r2SCAN meta-GGA predicts that a Zn atom (bonded to 4 O; 3.60 Å from the defect) at an O vacancy (charge 0; the missing O was bonded to 1 Ga and 2 Zn; nearest metals Ga at 1.5 Å, Zn at 1.5 Å, Zn at 2.2 Å, Ga at 3.2 Å and Ga at 3.6 Å) in InGaZnO4 in the amorphous phase (remark: not checked against measurements; a learned potential made the glass; with the core hole its sign may differ) has an initial-state Zn 1s core-level shift (CLS) from the mean Zn binding energy in the defect-free film of -0.11 eV and a defect-induced initial-state shift in the Zn 1s binding energy of the same atom of 0.00 eV.